compound; space group; case; functional; Bader charge of the B atom in charge state +2 [e]; Bader charge of the B atom in charge state +1 [e]; Bader charge of the B atom in charge state 0 [e]; Bader charge of the B atom in charge state -1 [e]; Bader charge of the B atom in charge state -3 [e]
alpha-molybdenum trioxide; No. 62; B on the Mo site; r2SCAN+rVV10; 2.44; 2.43; 2.43; 2.42; 2.34